Q: What does r2SCAN give for CaMnTiN3 [P4/nmm]?
A: The volumetric mass density is 3.92 g/cm^3, the energy above the convex hull of competing phases is 130 meV/atom and the atomisation energy per atom is 5.22 eV/atom.

Task: estimate the r2SCAN result for MoPO4 [Pnma].
Answer: volumetric mass density 4.77 g/cm^3, energy above the convex hull of competing phases 11 meV/atom and atomisation energy per atom 5.54 eV/atom

Q: What does r2SCAN give for NiAl3O6 [P1]?
A: The volumetric mass density is 4.52 g/cm^3, the energy above the convex hull of competing phases is 42 meV/atom and the atomisation energy per atom is 5.95 eV/atom.

Task: estimate the r²SCAN+rVV10 result for BiInNbTe5 [P21/m].
Answer: volumetric mass density 6.74 g/cm^3, energy above the convex hull of competing phases 36 meV/atom, atomisation energy per atom 3.44 eV/atom and DOS at the Fermi level 0.07 per eV per atom

Q: What does r2SCAN give for CoFeTe2 [Pc]?
A: The volumetric mass density is 5.92 g/cm^3, the energy above the convex hull of competing phases is 85 meV/atom and the atomisation energy per atom is 3.56 eV/atom.

Task: estimate the r²SCAN+rVV10 result for Cu3Sn2O5 [P1].
Answer: volumetric mass density 7.11 g/cm^3, energy above the convex hull of competing phases 61 meV/atom, atomisation energy per atom 4.63 eV/atom and DOS at the Fermi level 0.07 per eV per atom

Q: What does r²SCAN+U give for V2MoO5 [Cc]?
A: The volumetric mass density is 5.26 g/cm^3 and the energy above the convex hull of competing phases is 45 meV/atom.

Task: estimate the r2SCAN result for Hf2I3Br3 [P-62m].
Answer: volumetric mass density 5.28 g/cm^3, energy above the convex hull of competing phases 3 meV/atom and atomisation energy per atom 3.83 eV/atom

Q: What does r2SCAN give for low-temperature trilithium arsenate?
A: The volumetric mass density is 3.20 g/cm^3, the energy above the convex hull of competing phases is -146 meV/atom and the atomisation energy per atom is 4.46 eV/atom.
In experiments on Li3AsO4 (Pmn21), the density is 3.07 g/cm³ (orthorhombic, 288 K).

Q: What does r2SCAN give for Pd3S2 [R32]?
A: The volumetric mass density is 7.41 g/cm^3, the energy above the convex hull of competing phases is 114 meV/atom, the atomisation energy per atom is 3.92 eV/atom and the DOS at the Fermi level is 0.36 per eV per atom.

Task: estimate the r²SCAN+U result for cuprous ferrite [P42/mmc].
Answer: volumetric mass density 4.43 g/cm^3 and energy above the convex hull of competing phases 121 meV/atom
When CuFeO2 (delafossite, R-3m) is measured, the density is 5.52 g/cm³ (synthetic).

Task: estimate the r²SCAN+rVV10 result for Sc2Au3P4 [C2/m].
Answer: volumetric mass density 8.67 g/cm^3, atomisation energy per atom 4.42 eV/atom and DOS at the Fermi level 0.446 per eV per atom

Task: estimate the r²SCAN+U result for CrWO3 [R-3].
Answer: volumetric mass density 8.76 g/cm^3 and energy above the convex hull of competing phases 127 meV/atom

Q: What does r2SCAN give for BaGdO [I4/mmm]?
A: The volumetric mass density is 4.80 g/cm^3, the atomisation energy per atom is 4.97 eV/atom and the DOS at the Fermi level is 0.47 per eV per atom.

Task: estimate the r2SCAN result for YPaO4 [P4/mmm].
Answer: volumetric mass density 8.27 g/cm^3 and atomisation energy per atom 7.66 eV/atom

Q: What does r2SCAN give for Heusler ScPd2Al [Fm-3m]?
A: The volumetric mass density is 7.41 g/cm^3, the energy above the convex hull of competing phases is -34 meV/atom, the atomisation energy per atom is 4.92 eV/atom and the DOS at the Fermi level is 0.46 per eV per atom.

Q: What does r²SCAN+rVV10 give for scandium thiophosphate [P-1] (spin polarisation off)?
A: The volumetric mass density is 2.45 g/cm^3 and the atomisation energy per atom is 4.42 eV/atom.

Task: estimate the r2SCAN result for CaAl5P3 [P21/m].
Answer: volumetric mass density 2.47 g/cm^3, energy above the convex hull of competing phases 66 meV/atom, atomisation energy per atom 3.96 eV/atom and DOS at the Fermi level 0.16 per eV per atom

Task: estimate the r²SCAN+rVV10 result for LaAu3S3 [P2/c].
Answer: volumetric mass density 7.79 g/cm^3 and atomisation energy per atom 4.45 eV/atom

Q: What does r2SCAN give for Bi2O3 [Pnma]?
A: The volumetric mass density is 9.33 g/cm^3, the energy above the convex hull of competing phases is 49 meV/atom and the atomisation energy per atom is 3.85 eV/atom.
Experimentally, Bi2O3 (P21/c) has a cohesive energy of 1735.6 kJ/mol (298.15 K, enthalpy of atomisation at 298 K). Experimentally, Bi2O3 (monoclinic, P21/c) has a density of 9.04 g/cm³.

Q: What does r²SCAN+U give for Ni2AlO4 [Fd-3m]?
A: The volumetric mass density is 5.16 g/cm^3, the energy above the convex hull of competing phases is 51 meV/atom and the DOS at the Fermi level is 0.42 per eV per atom.

Task: estimate the r2SCAN result for Zr2IrSn [P21/c] (no spin).
Answer: volumetric mass density 9.73 g/cm^3, atomisation energy per atom 6.22 eV/atom and DOS at the Fermi level 0.524 per eV per atom

Q: What does r²SCAN+rVV10 give for AlCrGeSe5 [P2/c]?
A: The volumetric mass density is 4.45 g/cm^3, the energy above the convex hull of competing phases is 9 meV/atom and the atomisation energy per atom is 3.82 eV/atom.

Task: estimate the r2SCAN result for FeIn2Si [P4/nmm].
Answer: volumetric mass density 7.09 g/cm^3, atomisation energy per atom 3.60 eV/atom and DOS at the Fermi level 0.31 per eV per atom

Task: estimate the r2SCAN result for La5RuSn3 [P63/mcm].
Answer: volumetric mass density 6.70 g/cm^3, energy above the convex hull of competing phases 67 meV/atom, atomisation energy per atom 4.69 eV/atom and DOS at the Fermi level 0.74 per eV per atom

Q: What does r²SCAN+rVV10 give for Pd5Te3 [C2221]?
A: The volumetric mass density is 9.13 g/cm^3, the energy above the convex hull of competing phases is 98 meV/atom, the atomisation energy per atom is 3.99 eV/atom and the DOS at the Fermi level is 0.42 per eV per atom.

Q: What does r²SCAN+U give for strontium peroxide [I4/mmm]?
A: The volumetric mass density is 4.76 g/cm^3.
As measured, SrO2 (I4/mmm) has a density of 4.7 g/cm³ (tetragonal).

Q: What does r2SCAN give for Na3Si2NH4F20 [P1]?
A: The volumetric mass density is 2.40 g/cm^3 and the atomisation energy per atom is 3.79 eV/atom.

Task: estimate the r2SCAN result for HfMo3O6 [R-3].
Answer: volumetric mass density 7.03 g/cm^3 and energy above the convex hull of competing phases 110 meV/atom

Q: What does r2SCAN give for FeCoAl4 [I41/amd]?
A: The volumetric mass density is 4.89 g/cm^3, the energy above the convex hull of competing phases is 8 meV/atom, the atomisation energy per atom is 4.30 eV/atom and the DOS at the Fermi level is 0.17 per eV per atom.

Task: estimate the r²SCAN+U result for FeScTiO5 [P21/c].
Answer: volumetric mass density 4.33 g/cm^3

Task: estimate the r2SCAN result for La5HgAs2O [I4/mcm].
Answer: volumetric mass density 7.03 g/cm^3, energy above the convex hull of competing phases 54 meV/atom, atomisation energy per atom 4.78 eV/atom and DOS at the Fermi level 0.76 per eV per atom